First-principles data

amorphous Ga-Zn oxide (Ga:Zn = 5:1), Ga atom (bonded to 4 O at 1.81 to 1.88 Å) (the 2nd highest in coupling of 4 such), defect-free, quenched sample 6 | r2SCAN with semicore states (remark: such values missed their lab check; a learned potential made the glass) | ⁷¹Ga C_Q: 15.7 MHz
amorphous In-Ga oxide (In:Ga = 1:5), Ga atom (bonded to 6 O; 3.51 Å from the defect) at interstitial H (charge -1; as a hydroxyl; nearest metals Ga at 2.5 Å, Ga at 2.5 Å, Ga at 2.6 Å, Ga at 2.6 Å and Ga at 3.0 Å) | LAK on r2SCAN geometries (remark: such values missed their lab check; a learned potential made the glass; metals trap two of the electrons, and in HSE06 such forms are almost never as stable as charge +1) | ⁷¹Ga C_Q: -28.7 MHz
amorphous In-Ga-Zn oxide (In:Ga:Zn = 1:4:1), Ga atom (bonded to 4 O; 3.65 Å from the defect) at an O vacancy holding two H (charge +2; as one H on metal and a hydroxyl; the missing O was bonded to 1 In, 1 Ga and 1 Zn; nearest metals Ga at 2.1 Å, Zn at 2.2 Å, In at 2.7 Å, Ga at 2.8 Å and Zn at 3.1 Å) | HSE06 on r2SCAN geometries (remark: such values missed their lab check; a learned potential made the glass) | ⁷¹Ga C_Q: -11.7 MHz
amorphous Ga-Zn oxide (Ga:Zn = 2:1), Ga atom (bonded to 4 O at 1.81 to 1.86 Å), defect-free, quenched sample 7 | LAK on r2SCAN geometries (remark: such values missed their lab check; a learned potential made the glass; the sign means little, as η is near 1) | ⁷¹Ga C_Q: -10.5 MHz